DFT-PBE predicts that LuScSi2O7 (C2) (-1.5% uniaxial strain along [100]) has a ΔE vs. the undeformed cell of 2.012 meV per atom and a tension-positive uniaxial stress of -3.339 GPa.
DFT-PBE predicts that CdIn2 (Fm-3m) (on the lattice of AuIn2) has a mean nearest-neighbor separation of 2.901 Å and a mean distance d_avg of the 8 nearest atoms from the Cd site of 2.901 Å.
GW (G0W0@PBEsol) gives Ga3PAs2 (P3m1) (under biaxial strain of -0.75% in the (0001) plane) a calculated energy band gap of 1.29 eV.
r²SCAN+rVV10 predicts that K2MgSnF6 (C2/m) has a heat of formation of -3.02 eV/atom.
DFT-PBE gives Pb7S4Se3 (R-3m) (-3% [11-20] uniaxial strain, lateral dimensions fixed) a ΔE vs. the undeformed cell of 7.415 meV per atom and a tension-positive uniaxial stress of -2.883 GPa.
rSCAN predicts that Ga3AlN4 (P-43m) (uniaxial strain ∥ [111]: +1%) has a ΔE vs. the undeformed cell of 1.273 meV per atom and a tension-positive uniaxial stress of 3.929 GPa.
DFT-PBEsol gives ScNbInC (P-6m2) a V/N of 16.3 Å^3/atom.
DFT (r2SCAN) gives Ba2PdO3 (Immm) (under biaxial strain of +1.5% in the (001) plane) a ΔE vs. the undeformed cell of 4.311 meV per atom and a mean in-plane stress (negative in compression) of 2.781 GPa.